We ran HSEsol on the F_O–Zn_Ga center in monoclinic gallium oxide (ground-state configuration in each charge state) (remark: not checked against measurements) and found that its relaxation volume (charge 0) is 2.8 Å³, its slope of the formation energy with tensile biaxial strain in the (001) plane (charge 0) is -47 meV/% and its slope of the formation energy with tensile strain under uniaxial stress along [100] (charge 0) is -2 meV/%.
We ran r²SCAN+rVV10 on an orthorhombic (Pca2_1) HfO2(001) ferroelectric capacitor with Pd(111) electrodes at zero bias (8 cation monolayers, single-domain state, abrupt contacts to face-centred cubic Pd strained onto the film, P defined relative to centrosymmetric cubic fluorite) (remark: not checked against measurements; the electrode is strained by up to 5.3%; an electrode reconstructed) and found that its out-of-plane electric field in the film (negative if it opposes the polarization) is 4.3 MV/cm.